Ba4Sn11Ge (Imm2) | r²SCAN+SOC (remark: doubtful: it includes the strain energy of another functional's geometry) | ΔE_mix vs. I4/mmm BaGe3 and I4/mmm BaSn3: 5.017 meV/atom